DFT results

compound; system; theory; remark; quadrupole coupling C_Q of ¹⁷O [MHz]
amorphous InGaZnO4; "O atom (bonded to 2 Ga and 1 Zn; 2.76 Å from the defect) at an O vacancy holding one H (charge -1; as H on metal; the missing O was bonded to 2 Ga and 1 Zn; nearest metals Ga at 1.9 Å, Zn at 2.5 Å, Ga at 2.9 Å, Ga at 3.1 Å and In at 3.6 Å)"; LAK on r2SCAN geometries; "such values missed their lab check; a learned potential made the glass; metals trap two of the electrons, and in HSE06 such forms are almost never as stable as charge +1; includes a lasting rearrangement of the glass"; 5.14